Simulation summary

Formula	Space group	Case	Theory	Remark	Defect formation energy [eV]
tetragonal CrIr2Rh	I-4m2, #119	point defect Vac_Ir^{×} (site 1 of 2), 32-atom simulation cell, with respect to the elemental phases	HSE06	doubtful: it includes the strain energy of another functional's geometry	2.09
tetragonal MnFe3Co	I4mm, #107	point defect Vac_Fe^{×} (next to 4 Co and 4 Fe), 25-atom simulation cell, with respect to the elemental phases	PET-OMat-S (machine-learned potential)	-	2.07
Co5Pd3	I4/mmm	neutral Co-on-Pd antisite (next to 10 Co and 2 Pd), 32-atom cell, Pd-rich	GAM	doubtful: it includes the strain energy of another functional's geometry	-0.61
tetragonal Hf2FeIr2CuGa2	P-4m2, #115	point defect Vac_Fe^{×}, 32-atom simulation cell, with respect to the elemental phases	PBEsol	-	-0.13
La4PtSeS2	P2/m	neutral S vacancy (site 2 of 2), 32-atom cell, from the pure elements	r²SCAN+D3(BJ)+SOC	doubtful: it includes the strain energy of another functional's geometry	5.47
hexagonal LaPd4B	P6/mmm, #191	point defect Vac_Pd^{×} (6-fold site), 36-atom simulation cell, with respect to the elemental phases	HSE06	doubtful: it includes the strain energy of another functional's geometry	1.77
rhombohedral CaBi2ZrO6	R3, #146	point defect O_i^{×}, 30-atom simulation cell, with respect to the elemental phases	r2SCAN	-	0.69
BaPd8P2	C2/m	neutral P vacancy, 33-atom cell, from the pure elements	MACE-MPA-0 (machine-learned potential)	-	2.55
tetragonal BaZnAlSi2	I-4m2, #119	point defect Vac_Si^{×}, 25-atom simulation cell, with respect to the elemental phases	HSE06	doubtful: it includes the strain energy of another functional's geometry	0.97
monoclinic Sc3RhZn8	Cm, #8	point defect Vac_Sc^{×} (next to 1 Rh, 3 Sc and 12 Zn), 36-atom simulation cell, with respect to the elemental phases	HSE06	doubtful: it includes the strain energy of another functional's geometry	2.13
Cd5Zn2Se3Te4	P1	neutral Zn-on-Te antisite (site 3 of 4), 28-atom cell, from the pure elements	PBEsol	-	3.09
tetragonal In2GaAl3Sb6	P-4m2, #115	point defect Al_i^{×}, 24-atom simulation cell, with respect to the elemental phases	r2SCAN	-	2.47
hexagonal WRh5	P-62m, #189	point defect Vac_W^{×}, W-rich environment, 36 atoms per supercell	HSE06	doubtful: it includes the strain energy of another functional's geometry	3.96
rhombohedral Rb2KAu3Bi2	R-3m, #166	point defect Au_i^{×}, 32-atom simulation cell, with respect to the elemental phases	SevenNet-0+D3(BJ) (machine-learned potential)	-	0.42
tetragonal CrPdAu2	P4/mmm, #123	point defect Vac_Pd^{×}, 32-atom simulation cell, with respect to the elemental phases	SevenNet-0 (machine-learned potential)	-	0.76
YHfCu10	Pmmm	neutral Hf-on-Cu antisite (site 3 of 5), 24-atom cell, from the pure elements	PBEsol	-	0.84
orthorhombic Sc7Ga3N2	Cmmm, #65	point defect Ga_N^{×}, 24-atom simulation cell, with respect to the elemental phases	r2SCAN	-	6.26
Mg2CdZn5O8	P3m1	neutral Cd vacancy, 64-atom cell, from the pure elements	PBEsol	doubtful: a reported test of magnetic order or of stability may not show what is said of it	4.27
triclinic In2Al4PSb5	P1, #1	point defect In_Al^{×} (site 4 of 4), 24-atom simulation cell, with respect to the elemental phases	PBEsol	-	0.27
monoclinic CsC2O2	C2/m, #12	point defect Vac_O^{×}, 40-atom simulation cell, with respect to the elemental phases	MACE-MPA-0 (machine-learned potential)	doubtful: it relaxed to a cell whose proportions differ from the given one's by over 8%	4.22
tetragonal FePt4Ni4	I4/mmm, #139	point defect Vac_Pt^{×}, 27-atom simulation cell, with respect to the elemental phases	MACE-MPA-0 (machine-learned potential)	-	1.73
monoclinic AuO	C2/c, #15	point defect Vac_Au^{×} (next to 4 O), O-rich environment, 32 atoms per supercell	PBEsol	-	1.10
In3N2P	R3	neutral N-on-P antisite (site 2 of 2), 24-atom cell, from the pure elements	PBEsol	-	-0.17
tetragonal SrZrPd2	P4/mmm, #123	point defect Vac_Pd^{×}, 32-atom simulation cell, with respect to the elemental phases	PBEsol	-	2.01